Computed values

Compound & Space group & Case & Theory & Remark & ω$_{max}$(Γ) [cm-1] \\
\hline
orthorhombic Cs$_2$ZnI$_3$Cl & No. 71 & - & PBEsol & without LO-TO splitting & 133 \\
NaGaSe2S & Cm & - & SG4 & without LO-TO splitting & 334 \\
tetragonal Zr$_4$AgGa & No. 97 & under uniaxial strain of -2.4% in the [100] direction, other dimensions fixed & PBEsol & without LO-TO splitting & 274 \\
PtSi & Pm-3m & on the lattice of RuSi & PET-MAD-S 1.6 (machine-learned potential) & without LO-TO splitting & 248 \\
cubic Fr$_2$YInI$_6$ & No. 225 & - & HSE06 & without LO-TO splitting & 155 \\
RhP & P63/mmc & - & PBEsol & without LO-TO splitting & 335 \\
rhombohedral In$_3$Al$_2$As$_3$Sb$_2$ & No. 160 & +3% biaxial strain parallel to (10$\bar{1}$0), zero out-of-plane strain & r2SCAN & without LO-TO splitting & 332 \\
rhombohedral CaIn$_2$SnO$_6$ & No. 146 & at 3 GPa & HSE06 & without LO-TO splitting & 644 \\
Mg2Cd2S3Se & R3m & - & PET-OMat-S (machine-learned potential) & without LO-TO splitting & 358 \\
MgZn4S3Te2 & Imm2 & -1% uniaxial strain along [100] & PBEsol & without LO-TO splitting & 352 \\
rhombohedral Lu$_6$CoO$_{12}$ & No. 148 & - & PBEsol & without LO-TO splitting & 604 \\
Zn2STe & R3m & +3.6% shear strain between [0001] and [1-100] & PET-OMat-S (machine-learned potential) & without LO-TO splitting & 307 \\
Cs2KCo3Se6 & C2/m & +2.4% biaxial strain in the (100) plane & MACE-MPA-0 (machine-learned potential) & without LO-TO splitting & 237 \\
tetragonal copper aluminum selenide & No. 84 & (001) in-plane biaxial strain of +1.5% & PBEsol & without LO-TO splitting & 427 \\
tetragonal Na$_3$H$_2$F & No. 139 & - & PBEsol & without LO-TO splitting & 876 \\
δ-tungsten mononitride & - & - & vdW-DF3-opt2 & without LO-TO splitting & 478 \\
rhombohedral In$_2$Ga$_3$NAs$_4$ & No. 160 & (0001) in-plane biaxial strain of +3% & PET-OMat-S (machine-learned potential) & without LO-TO splitting & 543 \\
tetragonal YRu$_2$Zn$_2$C & No. 123 & - & PBEsol & without LO-TO splitting & 534 \\
Sc4GaPS2 & P2/m & - & PET-OMat-S (machine-learned potential) & without LO-TO splitting & 328 \\
tetragonal AuGa$_5$Te$_8$ & No. 111 & - & PBEsol & without LO-TO splitting & 230 \\
CaZrP2O8 & P-3m1 & - & PBEsol & without LO-TO splitting & 1177 \\
monoclinic SnGe$_3$S$_4$ & No. 6 & (001) in-plane biaxial strain of +1.2% & rVV10 & without LO-TO splitting & 303 \\
Zr2MoPd & Fm-3m & - & PBEsol & without LO-TO splitting & 201 \\
MgIn2GeN4 & I-42m & - & PET-MAD-S 1.6 (machine-learned potential) & without LO-TO splitting & 685 \\